Formula & System & Functional & Remark & Result \\
\hline
a-InGaZnO4 model prepared by cooling at 270 K/ps & Ga atom (bonded to 5 O; 3.63 Å from the defect) at an O vacancy holding one H (charge +1; as H on metal; the missing O was bonded to 1 In and 3 Zn; nearest metals Zn at 1.9 Å, Zn at 1.9 Å, Zn at 2.3 Å, In at 2.4 Å and Ga at 3.6 Å) & DFT-r2SCAN & not checked against measurements; a learned potential made the glass; without the cell's charged background, about 0.2 eV higher per unit of positive charge; with the core hole its sign may differ & initial-state Ga 1s core-level binding energy shift relative to the Ga average in the defect-free film -0.03 eV; change in the atom's initial-state Ga 1s binding energy on introducing the defect 0.12 eV \\
Zn/Ti co-substituted wurtzite GaN with cation-site fractions of 12.5% Zn and 12.5% Ti & stress-free, Ga36Zn6Ti6N48 SQS supercell, one configuration & DFT-PBEsol & not checked against measurements & k_t^2 2.4 % \\